Computed values

- an As vacancy with added O near the interface of Al2O3 on cation-terminated In0.5Ga0.5As(001), 2.0 Å into the In0.5Ga0.5As from interface 1, the upper cation-terminated (001) face of In0.5Ga0.5As against Al2O3: r2SCAN (remark: one site in one model; shallow levels aren't counted; includes a wider rearrangement of the stack) stable charge across the gap of In0.5Ga0.5As 1 e